| crystal | symmetry | system | functional | remark | result | expt. |
|---|---|---|---|---|---|---|
| monoclinic Sn4GeSiC2 | Pm, #6 | - | DFT (r2SCAN) | - | mean nearest-neighbour (NN) separation for germanium 2.023 Å; mean nearest-neighbour (NN) separation for tin 2.415 Å | - |
| CsK2CdF5 | Immm | neutral Cd vacancy, 36-atom cell, from the pure elements | r²SCAN+D3(BJ)-ATM | - | formation energy E_f 8.41 eV | - |
| rhombohedral Y3BiC6N12 | R3, #146 | - | DFT (r2SCAN) | - | cell volume per atom 16.6 Å^3/atom | - |
| monoclinic MgZn5SSe5 | Cm, #8 | neutral vacancy on the selenium sublattice (site 5 of 5), 36-atom supercell, elemental reference states | PET-MAD-S 1.6 (machine-learned potential) | - | formation energy E_f 3.98 eV | - |
| monoclinic Pt4CuSn(010) | C2/m, #12 | 9.4 Å thick film | DFT-PBEsol | - | mean density of states in a window of roughly ±0.2 eV centred on EF 0.679 states/eV per atom | - |
| CdI2-type SiS2 | P-3m1 | - | mBEEF | - | calculated largest energy gap near the Fermi level 1.991 eV; calculated HOMO-LUMO gap 1.991 eV | - |
| trigonal Ga2AlN2P | P3m1, #156 | tin incorporated on the gallium sublattice (next to 4 N), 1/8 substitution | DFT (LDA) | doubtful: it includes the strain energy of another functional's geometry | ΔE_sub 2.00 eV | - |
| monoclinic Ga6P4AsSb | Pm, #6 | silicon incorporated on the arsenic sublattice, 1/4 substitution | PET-OMat-S (machine-learned potential) | - | ΔE_sub 0.97 eV | - |
| monoclinic TiTaO4 | P21/c, #14 | - | MACE-MPA-0 (machine-learned potential) | - | formation enthalpy -3.02 eV/atom | - |
| tetragonal Ga5AlSn | P4/mmm, #123 | indium incorporated on the tin sublattice, 1/4 substitution | hybrid DFT (HSE06) | - | mean density of states in a window of roughly ±0.4 eV centred on EF 0.337 states/eV per atom | - |
| trigonal ScNb2B6 | P-31m, #162 | - | DFT (LDA) | - | mean density of states in a window of roughly ±0.4 eV centred on EF 0.230 states/eV per atom | - |
| cubic LaCu7O12 | Im-3, #204 | neutral lanthanum antisite on the copper site (6-fold site), 40-atom supercell, elemental reference states | SOGGA11 | doubtful: it includes the strain energy of another functional's geometry | formation energy E_f -3.58 eV | - |
| trigonal PtCoGe | P3m1, #156 | - | HSE12s | - | mean density of states in a window of roughly ±0.2 eV centred on EF 0.252 states/eV per atom; spin polarisation of the electronic states near the Fermi level 0.08 %; highest spin magnetic moment among all atomic sites 2.266 Bohr magnetons | - |
| tetragonal La2MnRh3Sb4 | P-4m2, #115 | - | DFT-PBEsol | - | mean density of states in a window of roughly ±0.4 eV centred on EF 0.578 states/eV per atom; spin polarisation of the electronic states near the Fermi level -4.01 %; highest spin magnetic moment among all atomic sites 3.419 Bohr magnetons | - |
| trigonal V3WAl2C2 | P3m1, #156 | neutral vacancy on the tungsten sublattice, simulation box of 32 atoms | DFT (r2SCAN) | - | mean density of states in a window of roughly ±0.4 eV centred on EF 0.500 states/eV per atom | - |
| BaCrO4 | Pnma | V substituting for Cr, 1 in 8 | DFT-PBEsol | doubtful | calculated largest energy gap near the Fermi level 2.594 eV | undoped BaCrO4 (Pnma): band gap = 2.63 eV |
| trigonal Ag4Cu5 | P3m1, #156 | - | hybrid DFT (HSE06) | - | bulk modulus B 103 GPa | - |
| cubic YbPt3 | Pm-3m, #221 | - | optB88-vdW | - | mean density of states in a window of roughly ±0.4 eV centred on EF 0.771 states/eV per atom | - |
| tetragonal TiNb2 | I4/mmm, #139 | - | optB88-vdW | - | mean density of states in a window of roughly ±0.2 eV centred on EF 1.829 states/eV per atom; average Fermi velocity 3.082 10⁵ m/s | - |
| orthorhombic FrPbBi(010) | Imm2, #44 | 14.3 Å thick film | DFT (r2SCAN) | - | surface energy σ 0.17 J m-2 | - |
| cubic Cs2TlMnCl6(110) | Fm-3m, #225 | 7.5 Å thick film | DFT (r2SCAN) | - | calculated Eg 0.49 eV | - |
| HfZrCuSi4 | - | (001)-cut slab, approximately 7 Å thick, indexed in the unit cell of the ordered structure | hybrid DFT (HSE06) | - | calculated Eg 0.00 eV | - |
| tetragonal Pb3Sn2SSe4 | I4/mmm, #139 | - | optPBE-vdW | doubtful: it includes the strain energy of another functional's geometry | formation enthalpy -0.56 eV/atom | - |
| monoclinic Sn2Ge2AsO7 | Cm, #8 | intermediate defect pair | PBEsol+D3 | doubtful: it includes the strain energy of another functional's geometry | pair binding energy (negative = bound) -1.837 eV | - |